First-principles data

*CCHCHCHO → *CCHCHCO + *H over Ru(10$\bar{1}$1) by harmonic transition-state theory on r2SCAN+rVV10//rev-vdW-DF2 (remark: the same calculation in rev-vdW-DF2 missed its lab check on barriers) -> log₁₀ of the forward rate constant k$_{f}$ (s⁻¹) at 200 °C 11.4, log₁₀ of the forward rate constant k$_{f}$ (s⁻¹) at 300 °C 11.7, log₁₀ of the forward rate constant k$_{f}$ (s⁻¹) at 400 °C 11.9, log10 of the site-normalized backward rate constant in s⁻¹ at unit coverages, 300 °C 6.0
the reaction O2* → 2 O* on Ir(111) precovered with 2.9 PF3 per nm², 1.03 nm² cell by harmonic transition-state theory on RPBE//rev-vdW-DF2 -> log₁₀ of the forward rate constant k$_{f}$ (s⁻¹) at 200 °C 11.6, log₁₀ of the forward rate constant k$_{f}$ (s⁻¹) at 300 °C 11.9, log₁₀ of the forward rate constant k$_{f}$ (s⁻¹) at 400 °C 12.1, log10 of the site-normalized backward rate constant in s⁻¹ at unit coverages, 300 °C -5.5
the reaction Al(CH3CH(CH3)O)(N(CH3)2)* → Al(CH3CH(CH3)O)* + N(CH3)2* on Al-terminated Al3Ti(110) by harmonic transition-state theory on RPBE//rev-vdW-DF2 -> log₁₀ of the forward rate constant k$_{f}$ (s⁻¹) at 200 °C 4.5, log₁₀ of the forward rate constant k$_{f}$ (s⁻¹) at 300 °C 6.2, log₁₀ of the forward rate constant k$_{f}$ (s⁻¹) at 400 °C 7.4, log10 of the site-normalized backward rate constant in s⁻¹ at unit coverages, 300 °C 8.7
*NHNH → *NHN + *H over Mo(111) by harmonic transition-state theory on rev-vdW-DF2 (remark: this method missed its lab check on barriers) -> log₁₀ of the forward rate constant k$_{f}$ (s⁻¹) at 200 °C 7.9, log₁₀ of the forward rate constant k$_{f}$ (s⁻¹) at 300 °C 8.8, log₁₀ of the forward rate constant k$_{f}$ (s⁻¹) at 400 °C 9.4, log10 of the site-normalized backward rate constant in s⁻¹ at unit coverages, 300 °C 3.0, log10 of the fraction of gas-phase collisions with the surface that lead to reaction at 300 °C 0.0
the reaction Rh(CF3C(O)CC(CF3)O)(CO)2* → Rh(CO)2* + CF3C(O)CC(CF3)O* on Rh(111) by harmonic transition-state theory on rev-vdW-DF2 (remark: this method missed its lab check on barriers; the barrier may be far too high, as the path may not begin at the reactant's lowest pose) -> log₁₀ of the forward rate constant k$_{f}$ (s⁻¹) at 200 °C 5.9, log₁₀ of the forward rate constant k$_{f}$ (s⁻¹) at 300 °C 7.3, log₁₀ of the forward rate constant k$_{f}$ (s⁻¹) at 400 °C 8.3, log10 of the site-normalized backward rate constant in s⁻¹ at unit coverages, 300 °C 7.6
dissociation of adsorbed CH$_{3}$N into adsorbed CH$_{3}$ and N on the Al/Sc-terminated Al$_{3}$Sc(111) surface by harmonic transition-state theory on r2SCAN+rVV10//rev-vdW-DF2 (remark: the same calculation in rev-vdW-DF2 missed its lab check on barriers) -> log₁₀ of the forward rate constant k$_{f}$ (s⁻¹) at 200 °C -7.2, log₁₀ of the forward rate constant k$_{f}$ (s⁻¹) at 300 °C -3.4, log₁₀ of the forward rate constant k$_{f}$ (s⁻¹) at 400 °C -0.7, log10 of the site-normalized backward rate constant in s⁻¹ at unit coverages, 300 °C -2.1
CNH$_{2}$_ads → NH$_{2}$_ads + C$_{ads}$ on TiSi$_{2}$(131) (C54 structure, Si/Ti termination, a < b < c) by harmonic transition-state theory on RPBE//rev-vdW-DF2 (remark: the surface itself rearranges) -> log₁₀ of the forward rate constant k$_{f}$ (s⁻¹) at 200 °C 2.3, log₁₀ of the forward rate constant k$_{f}$ (s⁻¹) at 300 °C 4.3, log₁₀ of the forward rate constant k$_{f}$ (s⁻¹) at 400 °C 5.7, log10 of the site-normalized backward rate constant in s⁻¹ at unit coverages, 300 °C 2.9
reaction Al(N(CH3)2)3F* → Al(N(CH3)2)2F* + N(CH3)2* on Al-terminated γ-TiAl(110) by harmonic transition-state theory on optB88-vdW//rev-vdW-DF2 (remark: the same calculation in rev-vdW-DF2 missed its lab check on barriers) -> log₁₀ of the forward rate constant k$_{f}$ (s⁻¹) at 200 °C 7.4, log₁₀ of the forward rate constant k$_{f}$ (s⁻¹) at 300 °C 8.4, log₁₀ of the forward rate constant k$_{f}$ (s⁻¹) at 400 °C 9.1, log10 of the site-normalized backward rate constant in s⁻¹ at unit coverages, 300 °C 3.0
process Mo(NH)F$_{2}$(a) → Mo(HF)NF(a) on a β-Mo$_{2}$N(001) slab terminated by Mo/N by harmonic transition-state theory on rev-vdW-DF2 (remark: this method missed its lab check on barriers; no saddle, and the path may rise further) -> log₁₀ of the forward rate constant k$_{f}$ (s⁻¹) at 200 °C -4.6, log₁₀ of the forward rate constant k$_{f}$ (s⁻¹) at 300 °C -1.3, log₁₀ of the forward rate constant k$_{f}$ (s⁻¹) at 400 °C 1.0
reaction AlH(N(CH3)2)* → Al(N(CH3)2)* + H* on Al-terminated θ-CuAl2(001) by harmonic transition-state theory on RPBE//rev-vdW-DF2 -> log₁₀ of the forward rate constant k$_{f}$ (s⁻¹) at 200 °C 3.5, log₁₀ of the forward rate constant k$_{f}$ (s⁻¹) at 300 °C 5.2, log₁₀ of the forward rate constant k$_{f}$ (s⁻¹) at 400 °C 6.3, log10 of the site-normalized backward rate constant in s⁻¹ at unit coverages, 300 °C 8.2
COOH* → CO* + OH* over the Si-terminated (011) facet of IrSi (b < a < c) by harmonic transition-state theory on RPBE//rev-vdW-DF2 (remark: the saddle is mainly another motion than the bond's breaking) -> log₁₀ of the forward rate constant k$_{f}$ (s⁻¹) at 200 °C 3.7, log₁₀ of the forward rate constant k$_{f}$ (s⁻¹) at 300 °C 5.4, log₁₀ of the forward rate constant k$_{f}$ (s⁻¹) at 400 °C 6.7, log10 of the site-normalized backward rate constant in s⁻¹ at unit coverages, 300 °C -4.4
Co(cyclo[CCHCHCHCH])* → Co* + cyclo[CCHCHCHCH]* on Si-terminated CoSi$_{2}$(111) by harmonic transition-state theory on optB88-vdW//rev-vdW-DF2 (remark: the same calculation in rev-vdW-DF2 missed its lab check on barriers; no saddle was found on the path) -> log₁₀ of the forward rate constant k$_{f}$ (s⁻¹) at 200 °C 4.9, log₁₀ of the forward rate constant k$_{f}$ (s⁻¹) at 300 °C 6.6, log₁₀ of the forward rate constant k$_{f}$ (s⁻¹) at 400 °C 7.8, log10 of the site-normalized backward rate constant in s⁻¹ at unit coverages, 300 °C 9.4
the reaction NiCp(NO)* + O* → Ni(cyclo[CCHCHCHCH])(NO)* + OH* on Ni(111) by harmonic transition-state theory on r2SCAN+rVV10//rev-vdW-DF2 (remark: the same calculation in rev-vdW-DF2 missed its lab check on barriers) -> log10 of the forward rate coefficient in s⁻¹ per surface site at 200 °C, for unit coverages of the reactants 3.0, log10 of the forward rate coefficient in s⁻¹ per surface site at 300 °C, for unit coverages of the reactants 4.6, log10 of the forward rate coefficient in s⁻¹ per surface site at 400 °C, for unit coverages of the reactants 5.8
adsorbed NO splitting into N* and O* on Si-terminated MnP-type RhSi(011) (cell axes ordered b < a < c) by harmonic transition-state theory on RPBE//rev-vdW-DF2 -> log₁₀ of the forward rate constant k$_{f}$ (s⁻¹) at 200 °C 8.8, log₁₀ of the forward rate constant k$_{f}$ (s⁻¹) at 300 °C 9.6, log₁₀ of the forward rate constant k$_{f}$ (s⁻¹) at 400 °C 10.1, log10 of the site-normalized backward rate constant in s⁻¹ at unit coverages, 300 °C -0.3
SiHCH3* → SiCH3* + H* on the Si-terminated tetragonal MoSi2(112) surface by harmonic transition-state theory on RPBE//rev-vdW-DF2 -> log₁₀ of the forward rate constant k$_{f}$ (s⁻¹) at 200 °C 7.0, log₁₀ of the forward rate constant k$_{f}$ (s⁻¹) at 300 °C 8.0, log₁₀ of the forward rate constant k$_{f}$ (s⁻¹) at 400 °C 8.8
Al(N(CH3)2)3* + RuCl2(CO)3* → Al(N(CH3)2)3Cl* + RuCl(CO)3* on the Al-terminated RuAl(100) surface by harmonic transition-state theory on rev-vdW-DF2 (remark: this method missed its lab check on barriers; close to its periodic image, so may depend on the cell's size; further bonds break past the saddle) -> log10 of the forward rate coefficient in s⁻¹ per surface site at 200 °C, for unit coverages of the reactants 0.4, log10 of the forward rate coefficient in s⁻¹ per surface site at 300 °C, for unit coverages of the reactants 2.3, log10 of the forward rate coefficient in s⁻¹ per surface site at 400 °C, for unit coverages of the reactants 3.7, log10 of the site-normalized backward rate constant in s⁻¹ at unit coverages, 300 °C -3.4